Crystal  Space group  Method  Result
SrNiF5  P212121  r2SCAN+U  electrons per atom (filled shells, Ni 3d) 7.9; band centre from the valence band top (filled shells, Ni 3d) -3.33 eV; electrons per atom (filled shells, F 2p) 5.7; band centre from the valence band top (filled shells, F 2p) -2.83 eV
GeSb4Te6S  P-3m1  r2SCAN+rVV10  gap slope with pressure -141 meV/GPa; theoretical gap slope with log volume 4.36 eV; theoretical least direct gap slope with log volume 1.87 eV; hydrostatic bulk modulus 30.8 GPa